Calculations on the (112̄0) facet of trigonal Ag₂GaAlO₄ (space group P3̄m1) (thickness t = 7.4 Å) with DFT-PBE yield a surface formation energy of 1.0 J m-2. Calculations on the (112̄0) facet of trigonal Mg₂CdZnO₄ (space group P3m1) (thickness t = 6.7 Å) with SCAN (remark: doubtful: it includes the strain energy of another functional's geometry) yield a surface formation energy of 1.1 J m-2. With revPBE, we obtain for the (001) facet of α-Sr₂VO₄ (space group I4/mmm) (thickness t = 12.8 Å) a surface formation energy of 0.6 J m-2. With PBEsol+SOC, we obtain for the (0001) surface of rhombohedral Bi (space group R-3m) (3.9 Å film) (remark: doubtful: it includes the strain energy of another functional's geometry) a surface formation energy of 0.2 J m-2. When Bi (phase not stated) is measured, the mean surface energy is 0.501 J/m² (509 to 518 K). Calculations on the (010) surface of TiSi (space group Cmmm) (8.2 Å film) with PET-OMat-S (machine-learned potential) yield a surface formation energy of 1.0 J m-2. With WC, we obtain for the (112̄0) facet of CuPt-ordered Al₀.₅Ga₀.₅As (space group R3m) (thickness t = 8.1 Å) (remark: doubtful: it includes the strain energy of another functional's geometry) a surface formation energy of 0.8 J m-2. With PET-OMAD-S (machine-learned potential), we obtain for the (010) facet of orthorhombic CuSn₄ (space group Ccce) (thickness t = 12.1 Å) a surface formation energy of 0.4 J m-2. Calculations on the (100) surface of orthorhombic LaGaO3 (space group Pnma) (8.3 Å film) with DFT-PBE (remark: doubtful: it includes the strain energy of another functional's geometry) yield a surface formation energy of 0.9 J m-2. Calculations on the (112̄0) facet of PdCoO₂ delafossite (thickness t = 8.4 Å) with DFT-PBE yield a surface formation energy of 1.6 J m-2. With DFT-PBEsol, we obtain for the (010) facet of orthorhombic ordered Sc₀.₅Al₀.₅N (space group Pmmn) (thickness t = 8.7 Å) a surface formation energy of 1.2 J m-2. With RPBE+D3, we obtain for the (112̄0) facet of trigonal MgZnSSe (space group P3m1) (thickness t = 6.1 Å) (remark: doubtful: it includes the strain energy of another functional's geometry) a surface formation energy of 0.5 J m-2. With DFT (r2SCAN), we obtain for the (100) facet of monoclinic HfTiGeSi₃ (space group C2) (thickness t = 8.6 Å) (remark: doubtful: it includes the strain energy of another functional's geometry) a surface formation energy of 1.7 J m-2. Calculations on the (100) facet of tetragonal BaZn₂P₂ (space group I4/mmm) (thickness t = 7.9 Å) with DFT (r2SCAN) yield a surface formation energy of 0.8 J m-2. With DFT-PBEsol, we obtain for the (112̄0) facet of hexagonal Ca₄Sb₂Se (space group P6̄m2) (thickness t = 5.0 Å) a surface formation energy of 0.5 J m-2. Calculations on the (100) facet of orthorhombic LaRhO₃ (space group Pnma) (thickness t = 11.4 Å) with PET-MAD-S 1.6 (machine-learned potential) yield a surface formation energy of 1.5 J m-2. Calculations on the (010) facet of orthorhombic RuRhCoAl₃ (space group Amm2) (thickness t = 4.1 Å) with DFT-PBE (remark: doubtful: it includes the strain energy of another functional's geometry) yield a surface formation energy of 2.4 J m-2. With DFT-PBE, we obtain for the (110) facet of rock-salt ScN (thickness t = 6.4 Å) a surface formation energy of 2.5 J m-2. With PET-MAD-S 1.6 (machine-learned potential), we obtain for the (110) surface of Ni2AuBi (space group Fm-3m) (8.9 Å film) a surface formation energy of 0.5 J m-2. With PW91, we obtain for the (001) facet of cubic NbC (thickness t = 17.9 Å) (remark: doubtful: it includes the strain energy of another functional's geometry) a surface formation energy of 1.4 J m-2. In the lab, NbC (Fm-3m) shows a mean surface energy of 2.35 J/m². With DFT-PBEsol, we obtain for the (001) surface of Ni2GeSi (space group P21/m) (5.7 Å film) a surface formation energy of 1.6 J m-2. With DFT (r2SCAN), we obtain for the (10-10) surface of CaMg2 (space group P63/mmc) (5.4 Å film) a surface formation energy of 0.7 J m-2. With DFT-PBEsol, we obtain for the (010) surface of TaNbB2 (space group Amm2) (8.2 Å film) a surface formation energy of 4.4 J m-2. With DFT-PBE, we obtain for the (100) facet of orthorhombic Ba₃Al₂Si₂ (space group Immm) (thickness t = 8.5 Å) (remark: doubtful: it includes the strain energy of another functional's geometry) a surface formation energy of 0.7 J m-2. Calculations on the (001) facet of B1 NaBr (thickness t = 14.8 Å) with DFT-PBE (remark: doubtful: it includes the strain energy of another functional's geometry) yield a surface formation energy of 0.1 J m-2. Experimentally, it has a surface energy of 0.178 J/m² ((001) face, extrapolated to 0 K, cleavage or contact angle). Calculations on the (100) facet of monoclinic LiNiO₂ (space group C2/m) (thickness t = 9.5 Å) with DFT-PBEsol yield a surface formation energy of 1.2 J m-2. Calculations on the (010) facet of orthorhombic NiGe (thickness t = 5.1 Å) with DFT-PBEsol yield a surface formation energy of 1.7 J m-2. With RPBE, we obtain for the (100) facet of tetragonal Al₃PAs₂ (space group I4̄m2) (thickness t = 9.9 Å) (remark: doubtful: it includes the strain energy of another functional's geometry) a surface formation energy of 0.7 J m-2. Calculations on the (112̄0) facet of trigonal SrMg₂N₂ (space group P3̄m1) (thickness t = 5.5 Å) with DFT-PBEsol (remark: doubtful: it includes the strain energy of another functional's geometry) yield a surface formation energy of 1.7 J m-2. With DFT (LDA), we obtain for the (112̄0) facet of trigonal TaWN₂ (space group P3m1) (thickness t = 7.6 Å) (remark: doubtful: it includes the strain energy of another functional's geometry) a surface formation energy of 1.8 J m-2. Calculations on the (001) facet of tetragonal Li₄NF (space group I4₁/a) (thickness t = 9.8 Å) with LAK (remark: doubtful: it includes the strain energy of another functional's geometry) yield a surface formation energy of 0.8 J m-2. With PW91, we obtain for the (112̄0) facet of trigonal LaYO₃ (space group P3m1) (thickness t = 3.8 Å) (remark: doubtful: it includes the strain energy of another functional's geometry) a surface formation energy of 1.0 J m-2. With revPBE, we obtain for the (0001) facet of hcp Cu (thickness t = 10.3 Å) a surface formation energy of 1.2 J m-2. As measured, Cu (Fm-3m) has a mean surface energy of 1.75 J/m² (in ultra high vacuum or helium).